{"formula": "Li2MnS4Sc", "sg": "P2/m, monoclinic", "case": "neutral Li_{Mn} defect, relative to the pure elements, supercell of 32 atoms", "xc": "PET-OMat-S (machine-learned potential)", "defect formation energy [eV]": -0.86}
{"formula": "ordered SnSi2.5Ge0.5C3", "sg": "R3m, rhombohedral", "xc": "DFT (PBEsol)", "elastic stiffness coefficient c33 [GPa]": 339.2, "elastic stiffness coefficient c44 [GPa]": 46.94, "ν (Hill average)": 0.297, "empirical Vickers hardness estimate [GPa]": 11.29}
{"formula": "LaNbOP", "sg": "P4/nmm, tetragonal", "case": "(100) face, 12.0 Å thin film", "xc": "MS0", "calculated electronic band gap [eV]": 0.00}
{"formula": "CN4Nb3V2", "sg": "P3m1, trigonal", "case": "Ta_{Nb} defect (site 1 of 3), substituted fraction x = 1/12", "xc": "HSE12", "mean density of states in a window of roughly ±0.4 eV centred on EF [states/eV per atom]": 0.238}
{"formula": "CoIr4", "sg": "I4/m, tetragonal", "xc": "PBEsol+DMFT", "calculated electronic band gap [eV]": 0.00}
{"formula": "Ag", "case": "(311) face, 8.6 Å thin film", "xc": "r2SCAN meta-GGA", "mean density of states in a window of roughly ±0.2 eV centred on EF [states/eV per atom]": 0.303}
{"formula": "Au3C6LiNa2", "sg": "R32, rhombohedral", "xc": "PET-OMAD-S (machine-learned potential)", "bulk elastic modulus [GPa]": 37}
{"formula": "Hf2WIrO8", "sg": "Cmmm", "case": "neutral O vacancy (next to 2 Hf and 1 Ir), 24-atom cell", "xc": "PBEsol+SOC", "net spin magnetization integrated over the cell [μ_B]": 0.079, "largest single-site spin moment (m_max) [μ_B]": 0.046}
{"formula": "MnO8Rh2Te", "sg": "P2/m, monoclinic", "case": "neutral V_{O} defect (next to 2 Rh and 1 Te), relative to the pure elements, supercell of 24 atoms", "xc": "r2SCAN meta-GGA", "defect formation energy [eV]": 2.59}
{"formula": "FeAs2O", "sg": "Pmc21", "case": "neutral O vacancy, 32-atom cell", "xc": "HSE06 hybrid DFT", "calculated widest DOS gap near the Fermi level EF [eV]": 1.055, "calculated energy gap between occupied and unoccupied states [eV]": 1.055, "net spin magnetization integrated over the cell [μ_B]": 0.000, "largest single-site spin moment (m_max) [μ_B]": 3.421}
{"formula": "double perovskite HfLa2MgO6", "case": "N_{O} defect (site 1 of 3), substituted fraction x = 1/24", "xc": "DFT (PBEsol)", "energy of substitution [eV]": 5.52}
{"formula": "MnSb2Sc3Zr3", "sg": "P-62m, hexagonal", "xc": "BLYP", "remark": "doubtful: it includes the strain energy of another functional's geometry", "ΔEf [eV per atom]": -0.46}
{"formula": "ZrTaN3", "sg": "Pnma", "case": "Hf substituting for Ta, 1 in 8", "xc": "r2SCAN meta-GGA", "lattice parameter a [Å]": 5.748, "length of lattice vector b [Å]": 3.103, "c [Å]": 12.10, "avg. dopant–NN distance (7 neighbors) [Å]": 2.231, "lattice volume change on a per-atom basis [%]": 0.605}
{"formula": "CSi5", "sg": "P-3m1, trigonal", "xc": "r2SCAN meta-GGA", "mean density of states in a window of roughly ±0.4 eV centred on EF [states/eV per atom]": 0.081}
{"formula": "MnMo5Nb6", "sg": "Immm, orthorhombic", "case": "neutral Mn_{Mo} defect (site 1 of 3), relative to the pure elements, supercell of 24 atoms", "xc": "HSE06 hybrid DFT", "remark": "doubtful: it includes the strain energy of another functional's geometry", "defect formation energy [eV]": 1.63}
{"formula": "In5Pt", "sg": "I4/mcm, tetragonal", "case": "neutral V_{In} defect (9-fold site), calculated in a cell of 24 atoms", "xc": "HSE12s", "remark": "doubtful", "mean density of states in a window of roughly ±0.4 eV centred on EF [states/eV per atom]": 0.300}